DFT (r2SCAN) predicts that phosphorus replacing molybdenum (P_Mo) in molybdenum trioxide-II (1 in 8) (remark: doubtful: it includes the strain energy of another functional's geometry) has an energy of substitution of 2.98 eV.
r2SCAN+SOC gives platinum replacing zinc (Pt_Zn) in rock-salt zinc oxide (1 in 27) an energy of substitution of 4.25 eV.